W-doped InGaZnO<sub>4</sub> (R3m, 6.25% of Ga sites, 7.7×10²⁰ cm⁻³), Ga and Zn on distinct layers, neutral supercell dopants, host r2SCAN lattice constants, 3m site symmetry, SOC neglected by TASK on r2SCAN geometries (remark: not checked against measurements; another form is close in energy, and other methods may prefer it) => mean energy of the majority-spin W d level in the conduction band (above the valence band edge) 3.98 eV, bottom of the majority-spin W d level in the conduction band (above the valence band edge) 3.94 eV, top of the majority-spin W d level in the conduction band (above the valence band edge) 4.02 eV, filling of the majority-spin W d level in the conduction band 0.0 %, share on W of the majority-spin W d level in the conduction band 65 %